Computed values

La$_3$Sn$_2$N$_3$O$_4$ (Immm); HSE03; calculated smallest direct gap 2.523 eV
NaLiLu2O4 (I-4m2); AM05; volume 12.3 Å³/atom